DFT results

tetragonal Hf4ZrAg5 in P4/mmm | GGA-PBEsol | compression modulus 122 GPa
SrNb2S6 in P-31m | r²SCAN | E_f -1.31 eV atom⁻¹
rhombohedral Sb2AsTe in R-3m | r²SCAN | density ρ 6.687 g/cm^3 | mean nearest-neighbour (NN) spacing 2.976 angstrom | unit-cell edge length a 4.230 angstrom | lattice parameter c 21.45 angstrom | avg. NN distance at the Sb site (6 neighbors) 3.030 angstrom
orthorhombic MgZr4N5 in Immm | r²SCAN | average volume per atom 11.8 Å³ per atom
rhombohedral Ba4IrSe6 in R-3c | r²SCAN | average volume per atom 30.5 Å³ per atom
monoclinic Ag2ZnSiSe2Te2 in C2 | B3PW91 | calculated lowest direct band-gap energy E_dir 1.500 eV
trigonal Ga2AlN3 in P3m1, -2% equibiaxial strain in (0001) | PET-OMat-S (machine-learned potential) | average volume per atom 11.0 Å³ per atom
monoclinic Mg2GeSn3O6 in Cm | HSE | unit-cell edge length a 15.85 angstrom | lattice parameter b 5.326 angstrom | lattice parameter c 5.256 angstrom | density ρ 4.563 g/cm^3 | mean nearest-neighbour (NN) spacing 2.064 angstrom | angle between the a and c axes of the conventional cell 109.9 deg